DFT results

When CuInSe₂ (copper indium diselenide) (P3m1, trigonal) is calculated with LDA, the relative total energy (I4̄2d phase taken as zero) is 63.26 meV per atom.

We ran LDA on CaMg2NP (P4/mmm) and found that its onset energy of strong light absorption (abs. coeff. 10/μm) is 1.497 eV, its reflectance R at λ = 589 nm is 34.31 %, its n at 589 nm is 3.663, its k at 589 nm is 0.750, its n at 193 nm is 1.474 and its k at 193 nm is 1.874.

When Pb₂Sn₂SeTe₃ (R3m, rhombohedral) is calculated with HSE, the electron effective mass is 0.13 m_e.

When intermetallic CoNi₇ (Fm3̄m, cubic) is calculated with HISS, the spin polarization near the Fermi level is -38.50 % and the maximum spin magnetic moment on a single atom is 2.181 μB.